DFT results

bare TiN(100) versus amorphous Si3N4 with 4.3 NH2 and 4.3 NH per nm², initial uptake of (2,4-dimethylpentadienyl)(ethylcyclopentadienyl)ruthenium after the inhibitor butanal (100 Pa; a layer with a one-molecule gap in each cell wherever it stays), precursor at 10 Pa; transition-state theory on r²SCAN+rVV10 (no better than guessing on published processes) (remark: this method missed its lab check on sticking probabilities; first steps on ideal surfaces, not a film's selectivity; one patch of a glass that a learned potential made; the slab has a lower form; this approach missed its lab check on selectivity; uptake on Si3N4 may be too low; uptake on TiN(100) may be too low); decades of uptake selectivity, TiN(100) over Si3N4, at 250 °C: -30.4; decades of uptake selectivity, TiN(100) over Si3N4, at 350 °C: -26.5